The (010) surface of Ta10Nb3 (space group P-1) (16.2 Å film) was studied in r²SCAN+SOC (remark: doubtful: it includes the strain energy of another functional's geometry), where its surface energy equals 2.9 J/m2.
A Ba-on-Cs substitution in CsAuH3 (cesium gold hydride) (space group I4/mmm) (substitution level 1/6) was studied in DFT (r2SCAN), where its computed widest gap near the Fermi level equals 2.325 eV and its computed gap between filled and empty levels equals 0.000 eV.
The (10-10) surface plane of PdF3 (palladium fluoride) (space group P321) (d_slab = 15.6 Å) was studied in DFT (LDA), where its density of states within about 0.2 eV of the Fermi level equals 0.644 states/eV per atom.
Within r²SCAN+rVV10, the Zr-Co-Ni compound Zr2CoNi (space group P21/m) is found to have a density of states within about 0.2 eV of the Fermi level of 0.803 states/eV per atom.